| compound | symmetry | theory | plasma energy ħω_p [eV] | square root of the mean-square Fermi velocity [×10⁶ m/s] | logarithmic average phonon frequency ω_log [meV] | Allen–Dynes root-mean-square phonon frequency ω2 [meV] | EPC constant λ × second moment of the phonon energy ⟨ω²⟩ [meV²] | phonon energy ħω where cumulative λ(ω) reaches λ/2 [meV] |
|---|---|---|---|---|---|---|---|---|
| Y₃Ru₄Si₁₂ | Cmce | DFT-PBEsol | 1.9 | 0.31 | 23 | 26 | 340 | 22 |